With harmonic transition-state theory on RPBE//rev-vdW-DF2, we obtain for the reaction MoCp2Cl2* → Mo(cyclo[CCHCHCHCH])CpCl2* + H* on Mo(110) precovered with 9.1 CO per nm² (periodic surface cell of 1.75 square nanometres) (remark: any barrier to entering the layer is left out; may be too fast, as any rise to the separated fragments isn't counted) a log10 of the reactive sticking coefficient at 300 °C, neglecting site blocking by the layer of -26.0.
Calculations on the reaction Ru(acac)2(CO)2* → Ru(acac)2(CO)* + CO* on Ru(0001) precovered with 5.0 CH3 per nm² (1.59 nm² cell, acac: acetylacetonate) with harmonic transition-state theory on RPBE//rev-vdW-DF2 (remark: any barrier to entering the layer is left out; may be too fast, as any rise to the separated fragments isn't counted) yield a log10 of the reactive sticking coefficient at 300 °C, neglecting site blocking by the layer of -31.6.
With harmonic transition-state theory on rev-vdW-DF2, we obtain for the reaction Rh(MeCp)(chd)* → Rh(cyclo[CH2CHCHCHCHCH])(MeCp)* + H* on Rh(111) precovered with 7.6 CO per nm² (1.57 nm² cell, chd: 1,3-cyclohexadiene) (remark: this method missed its lab check on clean surfaces' barriers; the barrier may be too high, as the path starts above the reactants' lowest state; any barrier to entering the layer is left out; may be too fast, as any rise to the separated fragments isn't counted) a log10 of the reactive sticking coefficient at 300 °C, neglecting site blocking by the layer of 0.0.
With harmonic transition-state theory on rev-vdW-DF2, we obtain for the dissociation of adsorbed CH3OH into adsorbed CH3O and H on CH2CHCH2-precovered Ir(211) (1.8 CH2CHCH2 per nm²) (periodic surface cell of 1.09 square nanometres) (remark: this method missed its lab check on clean surfaces' barriers; any barrier to entering the layer is left out) a log10 of the reactive sticking coefficient at 300 °C, neglecting site blocking by the layer of -0.3.